Simulation summary

- initially clean Ge(100)-p(2×2) with buckled dimers after adsorption of 3.1 I atoms per nm², surface unit cell of 1.28 nm²: r2SCAN+rVV10 (remark: from a provisional projection) mean ICOHP of the intact back bonds to Ge before the modification (surface Ge bonded to 1 I of the added atoms) -4.86 eV, mean ICOHP of the intact back bonds to Ge after the modification (surface Ge bonded to 1 I of the added atoms) -4.86 eV